First-principles data

r2SCAN+rVV10 predicts that InNbO4 (110) deposited on GdAlO3 (100) has an interface separation energy of 1.66 J/m², a shortest nearest-neighbor distance across the interface of 2.15 angstrom and a dipole potential step across the interface of 0.857 eV.

r2SCAN+rVV10 predicts that CeO2 (111) deposited on MgBe2N2 (0001) has an interface separation energy of 0.801 J/m², a shortest nearest-neighbor distance across the interface of 1.62 angstrom and a dipole potential step across the interface of -0.206 eV.

r2SCAN+rVV10 predicts that R-3m Ba3P2O8(0001) on R-3m Ba3As2O8(0001) has an interface separation energy of 1.24 J/m², a shortest nearest-neighbor distance across the interface of 2.82 angstrom and a dipole potential step across the interface of -0.0707 eV.

r2SCAN+rVV10 predicts that SrO (100) deposited on Lu2O3 (100) has an interface separation energy of 1.34 J/m², a shortest nearest-neighbor distance across the interface of 2.06 angstrom and a dipole potential step across the interface of -0.237 eV.

r2SCAN+rVV10 gives HfS2 (0001) deposited on Bi2Te2S (0001) an interface separation energy of 0.235 J/m², a shortest nearest-neighbor distance across the interface of 3.58 angstrom and a dipole potential step across the interface of 0.113 eV.

r2SCAN+rVV10 gives LiF (100) deposited on tetragonal GeO2 (100) an interface separation energy of 0.871 J/m², a shortest nearest-neighbor distance across the interface of 1.87 angstrom and a dipole potential step across the interface of -2.74 eV.

r2SCAN+rVV10 predicts that HfN (100) deposited on TaB (010) has an interface separation energy of 6.24 J/m², a shortest nearest-neighbor distance across the interface of 2.20 angstrom and a work function of HfN minus that of TaB of -2.20 eV.

r2SCAN+rVV10 gives Fm-3m SrF2(110) on I-42d CdSiAs2(101) an interface separation energy of 0.391 J/m², a shortest nearest-neighbor distance across the interface of 2.21 angstrom and a dipole potential step across the interface of -1.27 eV.

r2SCAN+rVV10 predicts that RuAl (100) deposited on cubic CdS (100), lattice match 2 (remark: this method failed a lab check: work of separation) has an interface separation energy of 3.24 J/m².

r2SCAN+rVV10 gives Co2MnSi (110) deposited on SnO2 (100) (remark: this method failed a lab check: work of separation) an interface separation energy of 2.31 J/m².

r2SCAN+rVV10 gives Pt2Si (100) deposited on MoB (001) an interface separation energy of 3.37 J/m², a shortest nearest-neighbor distance across the interface of 2.07 angstrom and a work function of Pt2Si minus that of MoB of 0.656 eV.

r2SCAN+rVV10 gives Co2Si (100) deposited on c-BN (100) (remark: this method failed a lab check: work of separation) an interface separation energy of 4.53 J/m².

r2SCAN+rVV10 predicts that La2O2Te (101) deposited on CaGeN2 (110) has an interface separation energy of 1.05 J/m², a shortest nearest-neighbor distance across the interface of 2.23 angstrom and a dipole potential step across the interface of -0.882 eV.

r2SCAN+rVV10 predicts that P63/mmc Er(0001) on P-3m1 Ta2C(0001) has an interface separation energy of 3.56 J/m², a shortest nearest-neighbor distance across the interface of 2.97 angstrom and a work function of Er minus that of Ta2C of -1.68 eV.

r2SCAN+rVV10 predicts that hexagonal GaN (0001)A deposited on B6As (0001), lattice match 4 has an interface separation energy of 3.34 J/m², a shortest nearest-neighbor distance across the interface of 1.39 angstrom and a dipole potential step across the interface of 0.913 eV.

r2SCAN+rVV10 predicts that NaErS2 (10-14) deposited on AlGaAs2 (100) [zincblende (110)], lattice match 2 has an interface separation energy of 0.670 J/m², a shortest nearest-neighbor distance across the interface of 2.38 angstrom and a dipole potential step across the interface of -1.43 eV.

r2SCAN+rVV10 predicts that BaO (100) deposited on Bi2Al4O9 (010), lattice match 2 has an interface separation energy of 0.526 J/m², a shortest nearest-neighbor distance across the interface of 2.29 angstrom and a dipole potential step across the interface of -1.07 eV.

r2SCAN+rVV10 predicts that BaHCl (101) deposited on BaHBr (101), lattice match 4 has an interface separation energy of 0.989 J/m², a shortest nearest-neighbor distance across the interface of 2.64 angstrom and a dipole potential step across the interface of -0.339 eV.

r2SCAN+rVV10 gives Sr2Ru3O10 (10-1) deposited on ScS (100), lattice match 2 an interface separation energy of 4.91 J/m², a shortest nearest-neighbor distance across the interface of 1.90 angstrom and a work function of Sr2Ru3O10 minus that of ScS of 2.56 eV.

r2SCAN+rVV10 gives ZrS3 (001) deposited on Sr3P2O8 (01-12) an interface separation energy of 0.304 J/m², a shortest nearest-neighbor distance across the interface of 3.07 angstrom and a dipole potential step across the interface of -0.0527 eV.

r2SCAN+rVV10 gives P63/mmc Nd(0001) on Fm-3m CaF2(111) (remark: this method failed a lab check: work of separation) an interface separation energy of 0.865 J/m².

r2SCAN+rVV10 gives ferroelectric orthorhombic HfO2 (110) deposited on CdCN2 (01-12) an interface separation energy of 1.77 J/m², a shortest nearest-neighbor distance across the interface of 2.24 angstrom and a dipole potential step across the interface of 0.241 eV.

r2SCAN+rVV10 gives Cr (100) deposited on CaO (100) (remark: this method failed a lab check: work of separation) an interface separation energy of 0.721 J/m².

r2SCAN+rVV10 gives BaAgP (10-12) deposited on ZrCoBi (110) an interface separation energy of 1.77 J/m², a shortest nearest-neighbor distance across the interface of 2.25 angstrom and a dipole potential step across the interface of -1.24 eV.